DFT results

Q: What does DFT (r2SCAN) give for CuCrF6 in R-3?
A: The volume is 11.1 Å³/atom.